Calculated properties

hexagonal Nb₄SnC₂Sb (space group #187) was studied in DFT-r2SCAN, where its average QTAIM atomic volume of Nb equals 13.7 Å3, its average QTAIM atomic volume of Sn equals 24.7 Å3, its average QTAIM atomic volume of C equals 11.9 Å3 and its average QTAIM atomic volume of Sb equals 24.3 Å3. Within DFT-r2SCAN, monoclinic Zr₂Pd₃Cu₂ (space group #12) is found to have an average QTAIM atomic volume of Zr of 13.3 Å3, an average QTAIM atomic volume of Pd of 17.9 Å3 and an average QTAIM atomic volume of Cu of 15.0 Å3. Within DFT-r2SCAN, rhombohedral Pd₂PtBi₄ (space group #166) is found to have an average QTAIM atomic volume of Pd of 20.3 Å3, an average QTAIM atomic volume of Pt of 23.2 Å3 and an average QTAIM atomic volume of Bi of 26.6 Å3. rhombohedral Na₄InIr₃S₈ (space group #166) was studied in DFT-r2SCAN, where its average QTAIM atomic volume of Na equals 9.2 Å3, its average QTAIM atomic volume of In equals 14.9 Å3, its average QTAIM atomic volume of Ir equals 16.5 Å3 and its average QTAIM atomic volume of S equals 24.5 Å3.